First-principles data

Task: estimate the DFT-PBEsol result for monoclinic Al₄PAsSb₂ (Cm) (on the lattice of Ga4PAsSb2).
Answer: mean distance to the nearest neighbour 2.461 Å and mean distance from the Al site to its 4 nearest neighbours 2.528 Å

Task: estimate the PBE+D3(BJ) result for trigonal Mo₂V₂S₅Se₃ (P3m1) (+1.6% uniaxial strain along [1-100], other dimensions held).
Answer: mean distance to the nearest neighbour 2.405 Å, shortest distance from Mo to its first shell of neighbours 2.400 Å and longest distance from Mo to its first shell of neighbours 2.534 Å

Q: What does DFT-PBE give for an ultrathin sheet of WReO₆?
A: The mean distance to the nearest neighbour is 1.820 Å, the height between the outermost atoms is 6.375 Å, the lattice constant a is 3.759 Å, the lattice constant b is 3.793 Å and the mean distance from the Re site to its 5 nearest neighbours is 1.878 Å.

Q: What does DFT-PBEsol give for a sheet of SnSeTe (on the lattice of WSeTe)?
A: The mean distance to the nearest neighbour is 2.965 Å, the height between the outermost atoms is 5.005 Å and the mean distance from the Sn site to its 6 nearest neighbours is 3.070 Å.

Q: What does DFT-PBEsol give for orthorhombic MnFe₂PtPd₈ (Pmm2) (on the lattice of MnFe2PtNi8)?
A: The mean distance to the nearest neighbour is 2.496 Å and the mean distance from the Pd site to its 12 nearest neighbours is 2.506 Å.

Task: estimate the DFT (r2SCAN) result for hexagonal BaC₂ (P6/mmm) (remark: doubtful).
Answer: mean distance to the nearest neighbour 2.140 Å, lattice constant a 3.006 Å and mean distance from the C site to its 3 nearest neighbours 1.736 Å

Q: What does DFT (LDA) give for monoclinic Cu₂NiSn (Pm) (+3% shear strain between [001] and [010])?
A: The mean distance to the nearest neighbour is 2.541 Å, the shortest distance from Ni to its first shell of neighbours is 2.523 Å and the longest distance from Ni to its first shell of neighbours is 2.802 Å.

Q: What does DFT-PBEsol give for orthorhombic Hf₂GeNbO₈ (Amm2) (on the lattice of Hf2ZrNbO8)?
A: The mean distance to the nearest neighbour is 2.016 Å and the mean distance from the Ge site to its 8 nearest neighbours is 2.271 Å.

Task: estimate the DFT-PBEsol result for rhombohedral Al₂InGaO₆ (R3) (+1.6% uniaxial strain along [11-20], other dimensions held).
Answer: mean distance to the nearest neighbour 1.919 Å, shortest distance from In to its first shell of neighbours 2.080 Å and longest distance from In to its first shell of neighbours 2.309 Å

Q: What does DFT-PBEsol give for wurtzite AlAs (P63mc) (-3% biaxial strain in the (10-10) plane, other dimensions held)?
A: The mean distance to the nearest neighbour is 2.409 Å, the shortest distance from As to its first shell of neighbours is 2.409 Å and the longest distance from As to its first shell of neighbours is 2.420 Å.

Q: What does DFT-PBEsol give for scheelite-type SmAsO₄ (-3.6% uniaxial strain along [100], other dimensions held)?
A: The mean distance to the nearest neighbour is 1.817 Å, the shortest distance from O to its first shell of neighbours is 1.710 Å and the longest distance from O to its first shell of neighbours is 1.713 Å.

Task: estimate the DFT (r2SCAN) result for Sr2InVO6 (P4/mmm) (on the lattice of Ba2InVO6).
Answer: mean distance to the nearest neighbour 2.134 Å and mean distance from the Sr site to its 12 nearest neighbours 2.896 Å

Task: estimate the DFT-PBEsol result for In2Ga2As3Sb (Pm) (+3% biaxial strain in the (001) plane, other dimensions held).
Answer: mean distance to the nearest neighbour 2.567 Å, shortest distance from In to its first shell of neighbours 2.670 Å and longest distance from In to its first shell of neighbours 2.826 Å

Q: What does DFT-PBEsol give for orthorhombic TiV₂NbO₈ (Cmm2) (+1.12% shear strain between [001] and [100])?
A: The mean distance to the nearest neighbour is 1.909 Å, the shortest distance from V to its first shell of neighbours is 1.849 Å and the longest distance from V to its first shell of neighbours is 2.028 Å.

Q: What does DFT-PBE give for PdNiGe (P3m1) (+1.6% biaxial strain in the (0001) plane, other dimensions held)?
A: The mean distance to the nearest neighbour is 2.452 Å, the shortest distance from Pd to its first shell of neighbours is 2.474 Å and the longest distance from Pd to its first shell of neighbours is 3.263 Å.

Task: estimate the DFT-PBE result for bcc Ta (+2% biaxial strain in the (001) plane, other dimensions held).
Answer: mean distance to the nearest neighbour 2.913 Å, shortest distance from Ta to its first shell of neighbours 2.913 Å and longest distance from Ta to its first shell of neighbours 2.913 Å